According to r2SCAN, a (101)-oriented LaCoSi₃ surface in No. 107 (top layer a half-occupied layer of La, then Si) has an averaged surface energy E_surf of 1.43 J/m2 and a tensile surface stress averaged over both faces and all in-plane directions of 2.2 N/m. According to r2SCAN+rVV10, NaSnGeCl₅ in No. 15 has a calculated direct gap Eg^dir of 2.88 eV and a calculated band gap in the presence of spin-orbit coupling of 2.69 eV.